scalar-relativistic r2SCAN gives a pair of neutral Ca and Ir atoms in vacuum (lowest electronic state found, relative to the separate atoms) (remark: not checked against measurements) an energy relative to the separated atoms at R = 0.3 Å of 8766.5 eV, an energy relative to the separated atoms at R = 0.35 Å of 5875.0 eV, an energy relative to the separated atoms at R = 0.4 Å of 4042.0 eV, an energy relative to the separated atoms at R = 0.45 Å of 2842.0 eV, an energy relative to the separated atoms at R = 0.5 Å of 2048.7 eV and an energy relative to the separated atoms at R = 0.6 Å of 1135.9 eV.
ωB97M-V//r2SCAN+rVV10 gives the reaction InCl3(CO)* + 3 H* (on O) → In vacancy holding 3 H + InCl3(CO)(g) at a top In atom (originally bonded to 5 O) on clean (111) surface of bixbyite In2O3 (1.78 nm² cell) (remark: not checked against measurements; a state may be metastable; the last uptake includes an O atom's return to its site) an etch product desorption energy of 2.58 eV.
rev-vdW-DF2 gives the reaction TiCp(NH)* → Ti(NH)* + (Cp)* on N/Ti-terminated TiN(100) (remark: this method missed its lab check) an activation barrier relative to the adsorbed reactant of 2.04 eV.
LAK on r2SCAN geometries predicts that an O atom (bonded to 2 In and 1 Zn at 1.88 to 2.10 Å) in amorphous InGaZnO4 generated with a cooling rate of 270 K/ps (defect-free, quenched sample 8) (remark: such values missed their lab check; a learned potential made the glass) has a ¹⁷O quadrupole coupling C_Q (eQV_zz/h) of 3.91 MHz.
HSE06 predicts that O_i close to the Si(110)–SiO2 boundary (0.3 Å into the Si from interface 1, bonded to 3 Si at charge +2, bonded to 2 Si at charge 0) (remark: one site in one model; its depth differs with its charge) has a total spin magnetic moment (q = +2) of 0.00 Bohr magnetons, a shortest bond distance from the O atom, to a neighbouring Si, charge state +2 of 1.685 Å and an IAO partial charge on O (charge state +2) of -0.81 e.
PBEsol predicts that a defect pair of the N vacancy and S on the N site (VN–SN) in wurtzite GaN (in the lowest form on its migration path) (remark: the pair may not be bound; a rival form or path lies close; not checked against measurements) has a relaxation volume for q = +2, E_F at the VBM of 12.2 Å³ and a ΔV_rel (q = +2, E_F = E_C) of 23.4 Å³.
r2SCAN+rVV10 predicts that the reaction Si-OH + NH3 → Si-NH2 + H2O of one molecule with one Si-OH bond in non-crystalline SiO2 with 1 mol of OH per 6 mol of Si (simulation cell Si36O75H6) (at one 1.61 Å bond picked as typical, with the attacked Si bonded to 4 O, and the leaving O to 1 H and 1 Si at an angle of 123° to the bond, in the product) (remark: the glass is a bond-switching model) has a distance of the molecule's nitrogen atom from the attacked silicon atom of 1.67 Å.
LAK on r2SCAN geometries gives an O atom (bonded to 2 In, 1 Ga and 1 Zn; 3.42 Å from the defect) at an O vacancy holding one H (charge +1; as H on metal; the missing O was bonded to 2 In and 1 Ga; nearest metals In at 2.0 Å, In at 2.1 Å, Ga at 3.0 Å, In at 3.3 Å and Zn at 3.3 Å) in amorphous In-Ga-Zn-O (In:Ga:Zn = 1:2:1) (remark: such values missed their lab check; a learned potential made the glass) a ¹⁷O quadrupole coupling C_Q (eQV_zz/h) of 2.49 MHz.
r2SCAN+rVV10 predicts that an isolated Mo adatom on Ru(0001) whose top layer contains W at a fraction of 1/4 (remark: the added element's arrangement is assumed) has a shortest distance to an Ru atom at the transition state of the lowest-barrier hop of 2.23 Å, an adatom z coordinate at the saddle point of the easiest hop, with the clean surface's topmost atom at z = 0 of 1.83 Å, a Bader charge at the transition state for the most favourable hop of 0.32 e and a size of the adatom's Hirshfeld spin moment at the activated state of the easiest hop of 0.00 Bohr magnetons.
HSE06 predicts that Gd on the Ti site (GdTi) in anatase (TiO2) (remark: this charge state isn't settled) has a Gd–O nearest-neighbour bond length for charge -1 of 2.15 Å and an off-center displacement of Gd (charge state -1) of 0.00 Å.
transition-state theory on rev-vdW-DF2//r2SCAN+rVV10 gives (cyclopentadienyl)trimethoxohafnium adsorbed on a-Al2O3 (7.2 OH/nm²) (1.11 nm² cell, gas at 10 Pa) (remark: not checked against measurements; one patch of a glass that a learned potential made; the slab has a lower form) a log10 θ_eq of the intact molecule at 250 °C, neglecting reactions of -4.1.
r²SCAN predicts that an O atom (bonded to 2 In and 1 Ga; 3.61 Å from the defect) at an O vacancy holding one H (charge +1; as H on metal; the missing O was bonded to 2 In and 1 Ga; nearest metals In at 2.1 Å, In at 2.4 Å, Zn at 2.6 Å, Ga at 2.7 Å and Zn at 3.1 Å) in amorphous In-Ga-Zn-O (In:Ga:Zn = 2:1:1) (remark: such values missed their lab check; a learned potential made the glass) has a ¹⁷O quadrupole coupling C_Q (eQV_zz/h) of 5.98 MHz and an asymmetry parameter of the nuclear quadrupole interaction of 0.51.
PBEsol predicts that Rh (Fm-3m) (in shear on (111) along [-1-12], other stresses relaxed) has a Cauchy shear stress at 21% shear strain of 22.3 GPa, a Cauchy shear stress at 24.5% shear strain of 22.0 GPa and a Cauchy shear stress at 28% shear strain of 20.8 GPa.
HSE06 on r2SCAN geometries gives an O atom (bonded to 1 In and 3 Zn; to 2 In and 3 Zn without the defect; 3.92 Å from the defect) at interstitial H (charge +1; as a hydroxyl; nearest metals Zn at 2.4 Å, Zn at 2.5 Å, Zn at 2.6 Å, Zn at 2.6 Å and Zn at 2.7 Å) in non-crystalline In-Zn oxide of metal composition In:Zn = 1:5 (remark: such values missed their lab check; a learned potential made the glass; includes a lasting rearrangement of the glass) a ¹⁷O quadrupole coupling C_Q (eQV_zz/h) of 2.27 MHz.
r2SCAN + T-matrix and Boltzmann transport predicts that Al on Ga's site in α-Ga2O3 (R-3c) (neutral, 1e20 defects/cm³, 300 K, relaxation-time approximation) (remark: this method missed its lab check) has a frequency at which the cumulative κ_L reaches 50% of its total of 2.6 THz and a MFP at the 50% point of the phonon thermal conductivity accumulation function of 70 nm.
optB88-vdW//rev-vdW-DF2 gives decomposition of adsorbed Co(CO)(NO) to adsorbed Co(CO) and adsorbed NO on Co/Si-terminated CoSi2(110) (remark: this method puts whole depositions too far uphill) a reaction energy at infinite separation of the adsorbed species of -0.82 eV.